Within transition-state theory on rev-vdW-DF2//r2SCAN+rVV10, Mo(CO)6 adsorbed on a full inhibitor layer of pyridine (bound by pyridine → C5H4N* + ½ H2; 4.5 per nm²) on pristine TiN(100) (1.78 nm² supercell, gas pressure 10 Pa) (remark: not checked against measurements; its electronic state is in doubt; with estimated vibrations) is found to have a log10 of the equilibrium fractional coverage by the intact molecule, ignoring reactions (250 °C) of -9.8.